{"compound": "cristobalite-like GeSe2", "space_group": "I-42d, No. 122", "system": "Mn_Ge", "method": "DD-RSH-CAM", "distance between Mn and its nearest neighbor Se in the -2 charge state [Å]": 2.55, "off-centre displacement of the Mn atom at charge -2 [Å]": 0.01}